Simulation summary

LDA predicts that anatase-phase TiO$_2$ with 1 Ti replaced by P and 1 O replaced by N in a cell of 8 formula units (lowest-energy config. found, stress = 0, SG P1, ideal anatase axes, a ≤ b, single domain, const. strain, T = 0 K) (remark: the same calculation in r2SCAN+rVV10 missed its lab check; the cell is polar, so this may be a frozen ferroelectric's response) has a smallest principal static dielectric constant ε$_s$,min of 20.8, a principal static dielectric constant ε$_2$ (ε$_1$ ≤ ε$_2$ ≤ ε$_3$) of 41.0 and a static dielectric constant ε$_s$ (largest principal component) of 50.7.

r2SCAN + transition-state theory with r2SCAN vibrations predicts that Al-Mo divacancy in Al$_8$Mo$_3$ [C2/m] (β = 101°) (remark: this method missed its lab check on diffusion in compounds; a lower path may exist; uses lower magnetic states in which it wasn't relaxed; the path runs obliquely to this direction) has a log10 D$_d$ ∥ a (defect diffusivity in cm²/s, T = 300 °C) of -34.2.

r2SCAN + dilute-defect thermodynamics gives Si vacancy in PtSi [Pnma] (remark: not checked against measurements; the crystal distorts easily, so it may depend on the cell) a low-temperature effective formation energy at exact stoichiometry of 0.28 eV.

r²SCAN predicts that the bcc Mo(110) / D513 Pd2Al3(11-20) junction (listed from the bottom up, matched at 11:2 surface cells, strained by up to 0.6%, each crystal's close-packed rows turned from the last one's by 8°) (remark: an idealized interface) has a Bader charge per area on the lower Mo (positive = electron loss) of -1.3 e/nm² and a net Bader charge per unit area of the upper Pd$_2$Al$_3$ of 1.3 e/nm².

PBE0-D3(BJ)//ωB97X-D3(BJ) gives gaseous Ru(MeCp)(NH2) (name: amido(methylcyclopentadienyl)ruthenium) (remark: not checked against measurements) a vertical IE of 6.89 eV, an adiabatic ionization potential of 6.73 eV, an electron affinity (adiabatic) of 0.20 eV and a vertical detachment energy (VDE) of the anion of 0.36 eV.

transition-state theory on ωB97M-V//r2SCAN+rVV10 predicts that the reaction C-H* + RuO4 → C-(RuO4·H)* at a full inhibitor layer of methanesulfonic acid (bound by MeSO3H + OH* → CH3SO3* + H2O; 0.7 per nm²) on methylated amorphous SiO$_2$ as a model for SiOCH, with 2.8 Si–CH$_3$ nm⁻² and 1.4 OH nm⁻² (10 Pa gas pressure, 1.45 nm² cell) (remark: not checked against measurements; one patch of a glass that a learned potential made; the slab may have a lower form; with estimated vibrations) has an activation energy for reaction out of the adsorbed state from the Arrhenius equation at 250 °C of 1.19 eV, a log10 of the first-order rate constant for reaction of the adsorbed species, in s⁻¹, at 250 °C of 0.2, a lg(k$_{rev}$/s⁻¹), T = 250 °C of -12.2 and a log10 of the one-way (forward) rate per site in s⁻¹ at 250 °C, with no reverse reaction of -7.5.

optB88-vdW//rev-vdW-DF2 predicts that cleavage of chlorine from surface-bound SiH$_2$Cl, with SiH$_2$ and Cl both staying adsorbed, on NiSi$_2$(111) terminated by silicon (remark: not checked against measurements) has a Δ$_r$E for separately adsorbed species of -0.03 eV.

HSE06 + Boltzmann transport with a constant relaxation time gives B$_4$ReY [Pbam] (r²SCAN meta-GGA geometry, axes labelled b, a, c from longest to shortest) (remark: the same calculation in r2SCAN missed its lab check on Hall coefficients for a constant mean free path; the mean Hall coefficient's sign depends on the scattering that is assumed) a normal Hall coefficient at 295 K (low field along a, negative for n-type conduction) of -1.77 ×10⁻¹⁰ m³/C, an initial slope dρ_H/dB of the ordinary Hall resistivity for B ∥ b at 295 K (negative if electron-like) of 4.82 ×10⁻¹⁰ m³/C, a 295 K low-field ordinary Hall coefficient (B along c, electrons negative, holes positive) of -2.12 ×10⁻¹⁰ m³/C and a direction-averaged ordinary low-field Hall coefficient R$_H$ at 295 K (negative for electrons) of 0.309 ×10⁻¹⁰ m³/C.

transition-state theory on r2SCAN+rVV10 with PBEsol's prefactor gives one molybdenum adatom on a 1×1 commensurate copper overlayer two atomic layers thick on Rh(111) (remark: not checked against measurements; the adatom is metastable, as it's lower once it enters or rearranges the surface; the program warned about an electronic state; functionals disagree on its spin; the slab's magnetism may be an artefact; the added element's arrangement is assumed; only a scale, as the barrier is under 3 kT) a per-path rate constant for hopping in the lowest-barrier direction at 25 °C of 4.9e+12 s⁻¹, a per-path rate constant for hopping in the lowest-barrier direction at 100 °C of 5.2e+12 s⁻¹, a per-path rate constant for hopping in the lowest-barrier direction at 250 °C of 5.7e+12 s⁻¹ and a per-path rate constant for hopping in the lowest-barrier direction at 400 °C of 6e+12 s⁻¹.

HSE06 + a hydrogenic model with r2SCAN's band mass gives interstitial Mg in zinc-blende InAs [F-43m] (remark: a lower state may be missing; spin-orbit coupling matters here, and is left out; this method missed its lab check) a (+2/+1) thermodynamic transition level above the valence band edge of 0.42 eV, a (+2/+1) thermodynamic transition level below the conduction band edge of 0.01 eV, a (+1/0) thermodynamic transition level above the valence band edge of 0.43 eV and a (+1/0) thermodynamic transition level below the conduction band edge of 0.00 eV.

HSE06 at r2SCAN's lattice predicts that a complex of a H interstitial and an Al atom occupying a Hf lattice site (H$_{i}$–Al$_{Hf}$) in ordered Hf$_{0.5}$Zr$_{0.5}$O$_2$ [Pc] (polar orthorhombic phase, Hf and Zr in alternate (001) planes, charge -2, C1 symmetry, local vibrational mode: the highest of 3) has a harmonic mode frequency ω (96-site supercell, Brillouin zone sampled at one point) of 1524 cm^-1.

r2SCAN ΔSCF gives an In atom (with a share of the trapped electrons; neighbours O at 2.10, 2.16 and 2.29 Å; nearest metal Ga at 2.80 Å; 1.72 Å from the defect) at an O vacancy holding one H (charge -1; as H on metal; the missing O was bonded to 1 In, 1 Ga and 1 Zn; nearest metals In at 1.7 Å, Ga at 1.8 Å, Zn at 2.1 Å, Zn at 2.8 Å and Ga at 3.1 Å) in melt-quenched amorphous InGaZnO$_4$ (quench rate 3 K/ps) (remark: not checked against measurements; a learned potential made the glass; metals trap two of the electrons, and in HSE06 such forms are almost never as stable as charge +1; without the cell's charged background, about 0.2 eV higher per unit of positive charge) an In 3d chemical shift in binding energy, referenced to the average of all In sites in the defect-free film of -0.09 eV.